{"compound": "NH₂ adsorbed on the clean Mo(110) surface", "system": "0.89 intact molecules per nm²", "method": "RPBE", "shortest bond from adsorbate N to surface Mo [Å]": 2.19}